{"formula": "Sc₂TlSe", "sg": "R3m", "xc": "PET-MAD-S 1.6 (machine-learned potential)", "stiffness matrix element C44 [GPa]": 44.69, "Poisson's ratio (Hill)": 0.281, "polycrystalline P-wave velocity [km s⁻¹]": 4.192, "polycrystalline shear wave velocity [km s⁻¹]": 2.312, "θD^el [K]": 271.1}
{"formula": "YPd₂Sb", "sg": "Fm3̄m", "xc": "HSE06", "electronic density of states near the Fermi level (within about 0.2 eV) [states/eV per atom]": 0.178, "mean Fermi speed [10⁵ m/s]": 6.123, "stiffness matrix element C11 [GPa]": 114.6, "stiffness matrix element C12 [GPa]": 117.4, "stiffness matrix element C44 [GPa]": 41.86}